Computed values

formula, space group, case, functional, result
ordered Ge0.1875Si0.8125, No. 8, under biaxial strain of +1.6% in the (001) plane, PBE, longest distance from Ge to its first shell of neighbours 2.507 Å; strain normal to the (001) plane -0.927 %
MnP-type PtGe, No. 62, under biaxial strain of +1% in the (001) plane, PBEsol, longest distance from Ge to its first shell of neighbours 2.682 Å; strain normal to the (001) plane -1.103 %
ordered Sn0.75Ge0.25O, No. 12, pressurized to 3 GPa, rev-vdW-DF2, longest distance from Ge to its first shell of neighbours 1.925 Å; change in volume -8.778 %
SnGeSSe, Pmc21, -2% biaxial strain in the (001) plane, rev-vdW-DF2, longest distance from Ge to its first shell of neighbours 2.575 Å; strain normal to the (001) plane 0.994 %